Relaxed structures from a DFT study of these cases:
- Zr in place of one Si atom in the top plane of the Ni/Si-terminated NiSi(010) surface; axes b < a < c
- Zr in place of one Si atom 3.3 Å below the Ni/Si-terminated NiSi(010) surface; axes b < a < c
- Zr in place of one Si atom 5.0 Å below the Ni/Si-terminated NiSi(010) surface; axes b < a < c

They can include metastable forms, forms that only their symmetry keeps from distorting, and reference structures, such as a clean host or a free molecule. Many lattices were held, and may come from another functional. Learned potentials proposed many of the starting structures, and made any amorphous part.

A slab (28 Ni, 27 Si and 1 Zr atoms), relaxed in rev-vdW-DF2 with the first 16 atoms held:
56
Lattice="7.6088 0 0 -0.6272 7.5829 0 0 0 23.6" pbc="T T F"
Ni 6.301 1.15 5.5
Ni 0.941 2.583 5.5
Si 3.208 2.787 5.5
Si 6.317 3.427 5.5
Ni 2.183 4.942 5.5
Ni 4.431 6.374 5.5
Si 6.699 6.578 5.5
Si 2.199 7.218 5.5
Si 4.782 0.365 7.181
Si 0.283 1.005 7.181
Ni 2.55 1.209 7.181
Ni 4.799 2.641 7.181
Si 0.664 4.156 7.181
Si 3.774 4.796 7.181
Ni 6.041 5 7.181
Ni 0.681 6.433 7.181
Si 3.194 2.794 8.83
Si 6.321 3.411 8.834
Si 6.695 6.582 8.845
Si 2.198 7.201 8.842
Ni 6.295 1.137 8.867
Ni 0.929 2.572 8.862
Ni 2.167 4.93 8.886
Ni 4.426 6.364 8.863
Si 4.771 0.365 10.521
Si 0.285 1.002 10.533
Ni 2.555 1.22 10.505
Ni 4.798 2.641 10.509
Si 0.638 4.141 10.538
Si 3.785 4.77 10.518
Ni 6.045 4.994 10.515
Ni 0.672 6.438 10.549
Ni 2.178 4.921 12.135
Ni 6.285 1.143 12.187
Ni 0.921 2.564 12.22
Si 3.194 2.775 12.212
Si 6.302 3.408 12.204
Ni 4.412 6.369 12.188
Si 6.654 6.6 12.186
Si 2.252 7.235 12.17
Ni 0.713 6.435 13.695
Si 3.757 4.79 13.848
Ni 6.024 5.027 13.821
Si 4.801 0.388 13.923
Si 0.268 0.955 13.91
Ni 2.552 1.173 13.893
Ni 4.787 2.662 13.875
Si 0.593 4.171 13.887
Ni 0.863 2.565 15.44
Ni 2.107 4.928 15.386
Ni 4.417 6.338 15.381
Ni 6.303 1.122 15.454
Si 3.131 2.891 15.456
Si 6.296 3.503 15.629
Si 2.243 7.154 15.593
Zr 7.069 6.404 15.862

A slab (28 Ni, 27 Si and 1 Zr atoms), relaxed in rev-vdW-DF2 with the first 16 atoms held:
56
Lattice="7.6088 0 0 -0.6272 7.5829 0 0 0 23.6" pbc="T T F"
Ni 6.301 1.15 5.5
Ni 0.941 2.583 5.5
Si 3.208 2.787 5.5
Si 6.317 3.427 5.5
Ni 2.183 4.942 5.5
Ni 4.431 6.374 5.5
Si 6.699 6.578 5.5
Si 2.199 7.218 5.5
Si 4.782 0.365 7.181
Si 0.283 1.005 7.181
Ni 2.55 1.209 7.181
Ni 4.799 2.641 7.181
Si 0.664 4.156 7.181
Si 3.774 4.796 7.181
Ni 6.041 5 7.181
Ni 0.681 6.433 7.181
Si 3.188 2.802 8.823
Si 6.324 3.419 8.845
Si 6.685 6.573 8.843
Si 2.196 7.203 8.839
Ni 6.295 1.139 8.86
Ni 0.931 2.58 8.861
Ni 2.167 4.931 8.874
Ni 4.418 6.356 8.872
Si 4.752 0.367 10.506
Si 0.292 1.007 10.519
Ni 2.558 1.221 10.506
Ni 4.782 2.638 10.488
Ni 6.039 4.99 10.536
Ni 0.679 6.443 10.533
Si 0.687 4.157 10.561
Si 3.754 4.779 10.559
Si 6.327 3.353 12.133
Ni 6.275 1.131 12.158
Ni 0.933 2.551 12.214
Si 3.193 2.814 12.206
Ni 4.396 6.385 12.174
Si 6.651 6.613 12.152
Si 2.218 7.252 12.209
Ni 2.198 4.943 12.258
Ni 6.022 4.973 13.646
Ni 0.649 6.427 13.704
Si 4.776 0.48 13.827
Si 0.251 0.908 13.923
Ni 2.573 1.225 13.906
Ni 4.741 2.781 13.872
Si 0.579 4.154 13.886
Si 3.845 5.2 14.157
Si 3.042 3.072 15.333
Ni 6.181 1.243 15.391
Ni 0.869 2.485 15.406
Ni 1.978 5.088 15.423
Si 6.354 3.554 15.615
Zr 6.358 6.363 15.745
Ni 3.676 6.966 15.651
Si 1.359 7.392 15.775

A slab (28 Ni, 27 Si and 1 Zr atoms), relaxed in rev-vdW-DF2 with the first 16 atoms held:
56
Lattice="7.6088 0 0 -0.6272 7.5829 0 0 0 23.6" pbc="T T F"
Ni 6.301 1.15 5.5
Ni 0.941 2.583 5.5
Si 3.208 2.787 5.5
Si 6.317 3.427 5.5
Ni 2.183 4.942 5.5
Ni 4.431 6.374 5.5
Si 6.699 6.578 5.5
Si 2.199 7.218 5.5
Si 4.782 0.365 7.181
Si 0.283 1.005 7.181
Ni 2.55 1.209 7.181
Ni 4.799 2.641 7.181
Si 0.664 4.156 7.181
Si 3.774 4.796 7.181
Ni 6.041 5 7.181
Ni 0.681 6.433 7.181
Ni 0.942 2.583 8.846
Si 3.209 2.805 8.846
Si 6.308 3.401 8.844
Si 6.693 6.565 8.846
Si 2.21 7.199 8.827
Ni 6.276 1.126 8.894
Ni 2.179 4.933 8.868
Ni 4.418 6.361 8.873
Si 0.35 0.956 10.438
Ni 2.57 1.208 10.489
Si 0.644 4.172 10.514
Ni 6.024 4.995 10.505
Ni 0.712 6.438 10.545
Si 4.739 0.323 10.579
Ni 4.756 2.642 10.56
Si 3.758 4.828 10.566
Ni 6.354 1.157 11.986
Ni 0.91 2.565 12.091
Si 6.251 3.404 12.204
Ni 2.179 4.952 12.235
Si 6.633 6.618 12.164
Si 3.154 2.752 12.254
Ni 4.367 6.396 12.307
Si 2.204 7.27 12.298
Si 0.566 4.155 13.691
Ni 6.077 5.05 13.808
Ni 0.562 6.473 13.848
Si 0.082 1.065 13.878
Ni 2.29 1.269 13.904
Si 3.878 4.524 13.868
Zr 4.89 1.335 14.091
Ni 4.353 6.278 15.186
Si 2.349 7.128 15.155
Ni 2.008 4.891 15.309
Ni 0.809 2.695 15.414
Ni 5.252 3.429 15.533
Si 6.51 6.694 15.517
Si 3.066 2.822 15.6
Ni 6.568 1.225 15.891
Si -0.334 4.505 16.091

A slab (28 Ni, 27 Si and 1 Zr atoms), relaxed in rev-vdW-DF2 with the first 16 atoms held:
56
Lattice="7.6088 0 0 -0.6272 7.5829 0 0 0 23.6" pbc="T T F"
Ni 6.301 1.15 5.5
Ni 0.941 2.583 5.5
Si 3.208 2.787 5.5
Si 6.317 3.427 5.5
Ni 2.183 4.942 5.5
Ni 4.431 6.374 5.5
Si 6.699 6.578 5.5
Si 2.199 7.218 5.5
Si 4.782 0.365 7.181
Si 0.283 1.005 7.181
Ni 2.55 1.209 7.181
Ni 4.799 2.641 7.181
Si 0.664 4.156 7.181
Si 3.774 4.796 7.181
Ni 6.041 5 7.181
Ni 0.681 6.433 7.181
Si 3.199 2.796 8.83
Si 6.329 3.41 8.83
Si 2.197 7.196 8.835
Ni 6.294 1.139 8.865
Ni 0.931 2.575 8.862
Ni 2.167 4.926 8.878
Ni 4.427 6.362 8.873
Si 6.703 6.584 8.854
Si 4.763 0.369 10.52
Si 0.276 1.019 10.538
Ni 2.55 1.221 10.481
Ni 4.799 2.635 10.515
Si 0.646 4.152 10.548
Si 3.786 4.742 10.505
Ni 6.054 4.986 10.502
Ni 0.687 6.459 10.567
Ni 2.198 4.944 12.14
Ni 4.408 6.345 12.128
Ni 6.254 1.127 12.179
Ni 0.938 2.582 12.21
Si 6.316 3.39 12.217
Si 6.646 6.626 12.173
Si 2.259 7.3 12.212
Si 3.225 2.67 12.259
Si 3.874 4.67 13.686
Ni 0.703 6.473 13.729
Ni 6.108 5.059 13.771
Si 0.206 0.99 13.879
Si 0.712 4.202 13.882
Ni 2.499 1.218 13.981
Ni 4.822 2.549 13.955
Zr 3.918 7.33 14.556
Ni 2.324 5.145 15.274
Ni 1.007 2.578 15.418
Ni 6.373 1.215 15.532
Si 3.239 2.995 15.574
Si 6.534 3.482 15.595
Si 6.494 6.594 15.622
Ni 4.774 4.814 15.814
Si 1.279 7.234 15.832

A slab (28 Ni, 27 Si and 1 Zr atoms), relaxed in rev-vdW-DF2 with the first 16 atoms held:
56
Lattice="7.6088 0 0 -0.6272 7.5829 0 0 0 23.6" pbc="T T F"
Ni 6.301 1.15 5.5
Ni 0.941 2.583 5.5
Si 3.208 2.787 5.5
Si 6.317 3.427 5.5
Ni 2.183 4.942 5.5
Ni 4.431 6.374 5.5
Si 6.699 6.578 5.5
Si 2.199 7.218 5.5
Si 4.782 0.365 7.181
Si 0.283 1.005 7.181
Ni 2.55 1.209 7.181
Ni 4.799 2.641 7.181
Si 0.664 4.156 7.181
Si 3.774 4.796 7.181
Ni 6.041 5 7.181
Ni 0.681 6.433 7.181
Ni 6.299 1.123 8.844
Si 3.182 2.801 8.848
Si 6.39 3.428 8.787
Si 6.681 6.577 8.836
Si 2.187 7.187 8.829
Ni 0.929 2.566 8.882
Ni 2.162 4.933 8.852
Ni 4.403 6.37 8.919
Ni 4.895 2.686 10.345
Ni 2.477 1.181 10.449
Ni 6.068 4.995 10.513
Ni 0.645 6.424 10.54
Si 4.706 0.407 10.56
Si 0.217 0.976 10.56
Si 0.731 4.141 10.594
Si 3.765 4.788 10.553
Ni 6.168 1.174 12.242
Ni 0.904 2.497 12.208
Si 6.328 3.436 12.217
Si 6.632 6.605 12.207
Ni 2.234 4.956 12.269
Ni 4.358 6.424 12.26
Si 2.104 7.28 12.261
Zr 3.541 2.577 12.451
Si 0.649 4.116 13.814
Si 0.133 0.956 13.942
Ni 6.084 5.058 13.858
Ni 0.594 6.396 13.903
Si 3.815 4.824 14.024
Si 4.751 0.564 14.106
Ni 2.356 1.052 14.102
Ni 5.274 2.804 14.446
Ni 0.897 2.554 15.432
Si 3.21 2.784 15.452
Ni 2.064 4.822 15.481
Ni 4.385 6.408 15.474
Si 2.221 7.051 15.597
Ni 6.411 0.973 15.697
Si 6.708 6.426 15.73
Si 6.753 3.884 15.917

A slab (28 Ni, 27 Si and 1 Zr atoms), relaxed in rev-vdW-DF2 with the first 16 atoms held:
56
Lattice="7.6088 0 0 -0.6272 7.5829 0 0 0 23.6" pbc="T T F"
Ni 6.301 1.15 5.5
Ni 0.941 2.583 5.5
Si 3.208 2.787 5.5
Si 6.317 3.427 5.5
Ni 2.183 4.942 5.5
Ni 4.431 6.374 5.5
Si 6.699 6.578 5.5
Si 2.199 7.218 5.5
Si 4.782 0.365 7.181
Si 0.283 1.005 7.181
Ni 2.55 1.209 7.181
Ni 4.799 2.641 7.181
Si 0.664 4.156 7.181
Si 3.774 4.796 7.181
Ni 6.041 5 7.181
Ni 0.681 6.433 7.181
Si 3.192 2.803 8.837
Si 6.364 3.408 8.803
Ni 6.307 1.124 8.864
Ni 0.937 2.575 8.867
Ni 2.157 4.94 8.856
Ni 4.404 6.354 8.885
Si 6.691 6.576 8.851
Si 2.177 7.211 8.852
Ni 4.845 2.654 10.407
Si 4.704 0.368 10.521
Si 0.31 0.997 10.54
Ni 2.561 1.257 10.502
Si 3.723 4.727 10.543
Ni 6.032 4.973 10.479
Si 0.71 4.14 10.579
Ni 0.667 6.441 10.555
Ni 6.226 1.138 12.102
Si 6.392 3.41 12.161
Ni 2.155 5.023 12.209
Ni 4.334 6.34 12.202
Si 6.586 6.54 12.154
Ni 1 2.567 12.253
Si 2.164 7.371 12.265
Zr 3.773 2.841 12.797
Ni 0.578 6.448 13.732
Si 0.568 4.202 13.804
Si 4.916 0.482 13.87
Si 0.126 0.947 13.862
Ni 5.864 4.885 13.899
Ni 2.332 1.156 14.078
Si 3.423 5.139 14.179
Ni 0.555 2.64 15.384
Si 5.868 3.1 15.379
Si 2.734 3.182 15.492
Ni 4.503 6.528 15.516
Si 6.878 6.348 15.634
Ni 6.516 0.881 15.698
Ni 4.188 1.546 15.704
Ni 1.483 5.134 15.712
Si 2.274 7.197 15.7

A slab (28 Ni, 27 Si and 1 Zr atoms), relaxed in rev-vdW-DF2 with the first 16 atoms held:
56
Lattice="7.6088 0 0 -0.6272 7.5829 0 0 0 23.6" pbc="T T F"
Ni 6.301 1.15 5.5
Ni 0.941 2.583 5.5
Si 3.208 2.787 5.5
Si 6.317 3.427 5.5
Ni 2.183 4.942 5.5
Ni 4.431 6.374 5.5
Si 6.699 6.578 5.5
Si 2.199 7.218 5.5
Si 4.782 0.365 7.181
Si 0.283 1.005 7.181
Ni 2.55 1.209 7.181
Ni 4.799 2.641 7.181
Si 0.664 4.156 7.181
Si 3.774 4.796 7.181
Ni 6.041 5 7.181
Ni 0.681 6.433 7.181
Ni 0.913 2.489 8.731
Ni 2.201 5.032 8.804
Ni 6.293 1.131 8.909
Si 3.174 2.831 8.872
Si 6.279 3.429 8.861
Ni 4.425 6.41 8.909
Si 6.708 6.535 8.903
Si 2.199 7.293 8.897
Si 4.766 0.417 10.593
Si 0.259 1.019 10.615
Ni 2.515 1.328 10.608
Ni 4.749 2.705 10.622
Si 3.681 4.872 10.616
Ni 6.008 4.976 10.604
Ni 0.718 6.518 10.593
Zr 0.835 3.938 10.695
Ni 6.271 1.115 12.304
Ni 4.438 6.427 12.279
Si 6.712 6.541 12.271
Si 2.205 7.332 12.307
Si 3.115 2.831 12.362
Si 6.244 3.431 12.383
Ni 2.252 5.098 12.45
Ni 0.853 2.385 12.611
Si 4.801 0.348 14.037
Ni 4.745 2.644 13.982
Si 0.639 4.209 13.968
Ni 0.669 6.456 14.011
Si 0.195 0.847 14.124
Ni 2.558 1.146 14.089
Si 3.832 4.859 14.068
Ni 6.051 5.054 14.053
Ni 0.882 2.55 15.446
Ni 2.144 4.923 15.539
Si 3.116 2.866 15.599
Si 6.369 3.375 15.588
Ni 6.223 1.1 15.654
Ni 4.418 6.377 15.661
Si 2.279 7.165 15.707
Si 6.699 6.598 15.815
